crystal & symmetry & case & functional & remark & result \\
\hline
thallium lead beryllium fluoride (Tl₂PbBe₂F₈) & R3̄m & (112̄0) surface plane, against: GaAs & band alignment (HSE06, as a correction to r2SCAN+rVV10) & the crystal distorts in a learned potential & HSE06 CBO vs. GaAs 1.44 eV; HSE06 valence band offset (hole barrier) from GaAs 2.77 eV; HSE06 limiting barrier height for carriers from GaAs 1.44 eV \\
Hf3GeO8 & I-42m & (001) surface & band alignment (HSE06, as a correction to r2SCAN) & - & HSE06 CBO vs. GaAs 1.48 eV; HSE06 valence band offset (hole barrier) from GaAs 3.53 eV; HSE06 barrier min(Φ_e, Φ_h) for injection from GaAs at the most stable surface 1.48 eV \\
Ti3SnO8 & P2 & (001) surface, against: GaAs & band alignment (HSE06, as a correction to r2SCAN) & - & HSE06 CBO vs. GaAs -0.28 eV; HSE06 valence band offset (hole barrier) from GaAs 2.94 eV; HSE06 limiting barrier height for carriers from GaAs -0.28 eV \\
orthorhombic perovskite LaScO₃ & - & (100) surface plane & band alignment (HSE06, as a correction to r2SCAN) & - & HSE06 CBO vs. GaAs 2.92 eV; HSE06 valence band offset (hole barrier) from GaAs 1.59 eV; HSE06 barrier min(Φ_e, Φ_h) for injection from GaAs at the most stable surface 1.59 eV \\
stannite Ag₂ZnSnS₄ & - & (102) surface plane, against: GaAs & band alignment (HSE06, as a correction to r2SCAN+rVV10) & - & HSE06 CBO vs. GaAs -1.15 eV; HSE06 valence band offset (hole barrier) from GaAs 1.05 eV; HSE06 limiting barrier height for carriers from GaAs -1.15 eV \\
TbO(OH) & P2₁/m & (001) surface plane, atoms: as cut, against: GaAs & band alignment (HSE06, as a correction to r2SCAN+rVV10) & 4f levels left out & HSE06 CBO vs. GaAs 0.78 eV; HSE06 valence band offset (hole barrier) from GaAs 3.34 eV; HSE06 limiting barrier height for carriers from GaAs 0.78 eV \\
defect chalcopyrite HgGa2Se4 & I-4 & (102) surface, atoms: as cut, against: GaAs & band alignment (HSE06, as a correction to r2SCAN+rVV10) & - & HSE06 CBO vs. GaAs -0.34 eV; HSE06 valence band offset (hole barrier) from GaAs 0.66 eV; HSE06 limiting barrier height for carriers from GaAs -0.34 eV \\